According to vdW-DF-cx, K2LiNaS2 (P-4m2) has a volume of 23.8 A^3/atom.
At the PBEsol level, Mg2S4SeZn3 (R3m) shows a θD from elastic constants of 314.7 K.
At the optB88-vdW level, GaAl7N4Sb4 (R3m) shows a N(E) within ~0.4 eV of EF of 0.289 states/eV per atom.
According to vdW-DF2, AsBaISr (R3m) (+0.8% biaxial strain in the (11-20) plane) has a strain energy of 0.743 meV/atom and a direction-averaged in-plane stress σip (positive for tension) of 0.381 GPa.
At the r2SCAN+D4 level, ZnGa2SiAs4 (I-42m) (+2% biaxial strain in the (100) plane, other dimensions held) shows a calculated smallest direct gap of 0.888 eV.
At the LDA level, alpha-tantalum hemicarbide (+1.6% biaxial strain in the (11-20) plane) (remark: doubtful) shows a mean carrier speed at the Fermi energy of 3.739 10⁵ m/s.
According to r2SCAN+rVV10, Br6Pb2Sn (R-3m) has an electron effective mass of 0.45 m_e.
According to GLLB-SC, BaSr3Ca4Sn4 (Pm) has a harmonic mean of the directional hole effective masses of 0.376 m_e.
According to PET-OMat-S (machine-learned potential), AlCu2Mg8Zn (P422) has a K0 of 50 GPa.
According to PBEsol, Sb2Sc3Te (Immm) (remark: doubtful: it relaxed to a cell whose proportions differ from the given one's by over 8%) has a volume of 24.4 A^3/atom.
According to r2SCAN+rVV10, beta-hafnium molybdate (C2/c) has a calculated smallest direct gap of 3.401 eV.
At the PBEsol level, GePd5 (C2/m) shows a N(E) within ~0.2 eV of EF of 0.635 states/eV per atom.
At the LDA+U level, AuIrO2 (P63/mmc) shows a K0 of 219 GPa.
At the SOGGA level, MgCdO2 (R3m) (at 2 GPa) shows a volume of 13.7 A^3/atom.
At the LDA level, Be2Mg2OTe3 (P-4m2) shows a harmonic mean of the directional hole effective masses of 0.437 m_e.
At the PBEsol level, AgLi5 (P-62m) shows a ΔHf of -0.09 eV/atom.
According to PBEsol, Ru3Zn (P-6m2) (+2% biaxial strain in the (10-10) plane) (remark: without LO-TO splitting) has a top zone-centre optical mode of 262 cm^-1.
At the HSE06 level, AlBGa2N4 (P-42m) (-0.75% biaxial strain in the (001) plane) shows a calculated smallest direct gap of 4.314 eV.
At the HSE06 level, Ba2BiO6Sb (R-3) (remark: without LO-TO splitting) shows a top zone-centre optical mode of 701 cm^-1.
According to PBEsol, Al5Ir (Pmmm) (+0.8% biaxial strain in the (010) plane) has a volume of 15.1 A^3/atom.
At the PBEsol level, BaY (P-3m1) (remark: doubtful) shows a mean carrier speed at the Fermi energy of 1.980 10⁵ m/s and an out-of-plane (c-axis) ρλ product of 20.91 10⁻¹⁶ Ω m².
According to MS2, H4PtSr (Immm) (on the lattice of CaPtH4) has a calculated smallest direct gap of 1.755 eV.
According to LDA, Cd2Zn2S3Te (R3m) (-2% biaxial strain in the (0001) plane) has a strain energy of 6.575 meV/atom and a direction-averaged in-plane stress σip (positive for tension) of -2.307 GPa.
At the r2SCAN level, GeHfO8Pb2 (Cmm2) shows a harmonic mean of the directional hole effective masses of 1.857 m_e.